Calculated properties

We ran PBEsol on Ir2V (I41/amd) and found that its D(E) averaged from about 0.4 eV below to about 0.4 eV above E_F is 0.855 states/eV per atom, its spin polarization around the Fermi energy is 4.12 %, its isotropic shear modulus μ (Hill approximation) is 174.6 GPa, its VRH Young's modulus is 445.5 GPa, its c11 is 514.8 GPa and its c12 is 250.0 GPa.
When GeSi9C2 (Pmm2) is calculated with HSE06, the D(E) averaged from about 0.4 eV below to about 0.4 eV above E_F is 0.023 states/eV per atom.
When MoWC (P-3m1) is calculated with PBEsol, the D(E) averaged from about 0.4 eV below to about 0.4 eV above E_F is 0.487 states/eV per atom.
When VMo4Si10 (I4/mmm) is calculated with optB88-vdW, the D(E) averaged from about 0.4 eV below to about 0.4 eV above E_F is 0.210 states/eV per atom.
We ran optPBE-vdW on Au at the Rh position in InRh4NbMg2 (P4/mmm) (1 in 16) and found that its D(E) averaged from about 0.4 eV below to about 0.4 eV above E_F is 0.483 states/eV per atom.
When a neutral Ge vacancy (site 1 of 3) in Y2CuNi3Ge4 (P-4m2) (30-atom cell) is calculated with HSE06, the D(E) averaged from about 0.4 eV below to about 0.4 eV above E_F is 0.371 states/eV per atom.
When neutral antisite Pd on the Cu sublattice in CuPd6Nb (P4/mmm) (32-atom cell) is calculated with r2SCAN, the D(E) averaged from about 0.4 eV below to about 0.4 eV above E_F is 0.743 states/eV per atom.
When Ba2IrO4 (I4/mmm) is calculated with PBEsol, the D(E) averaged from about 0.4 eV below to about 0.4 eV above E_F is 0.463 states/eV per atom.